First-principles data

According to SevenNet-l3i5 (machine-learned potential), TaScO$_4$ in #36 has a formation energy of -3.07 eV per atom. According to LDA, Au$_2$AgCsSe$_2$ in #12 has a formation energy of -0.38 eV per atom.